{"formula": "luzonite Ga3AlAs4", "sg": "P-43m", "case": "Mo on Al's site, an ordered alloy", "xc": "r2SCAN with HSE06 band edges", "remark": "such peaks were too low in GaN", "emission peak if radiative (hole capture at charge 0) [eV]": 0.89}
{"formula": "quartz-type GeO₂", "case": "point defect Ag_{Ge}", "xc": "r2SCAN with HSE06 band edges", "remark": "such peaks were too low in GaN", "emission peak if radiative (electron capture at charge 0) [eV]": 2.16}
{"formula": "Al₇BN₈", "sg": "Cm", "case": "point defect Pb_{Al}, ordered alloy, Wyckoff position 4b, coordinated by 4 N at an average distance of 1.90 Å", "xc": "r2SCAN with HSE06 band edges", "remark": "such peaks were too low in GaN; this method missed its lab check on levels", "emission peak if radiative (hole capture at charge 0) [eV]": 2.36}
{"formula": "stibnite Sb₂S₃", "case": "point defect Mo_{Sb}, substitutional on Wyckoff letter c (multiplicity 4), sulfur coordination number 5, mean neighbour distance 2.70 Å", "xc": "r2SCAN+rVV10 with HSE06 band edges", "remark": "a charge may not be stable; such peaks were too low in GaN", "emission peak if radiative (electron capture at charge +1) [eV]": 0.80}
{"formula": "ordered Ga₀.₈₇₅Al₀.₁₂₅As", "sg": "F4̄3m", "case": "point defect Taᵢ, ordered phase of the alloy", "xc": "r2SCAN with HSE06 band edges", "remark": "a lower state may be missing; such peaks were too low in GaN", "emission peak if radiative (hole capture at charge +1) [eV]": 0.63}